Computed values

[SOGGA] WSiO4 (space group I4_1md), on the lattice of RuWO4: density of states within about 0.4 eV of the Fermi level = 0.583 states/eV per atom
[DD-RSH-CAM] Sr2NCl (space group P6_3/mmc): calculated smallest direct gap = 3.775 eV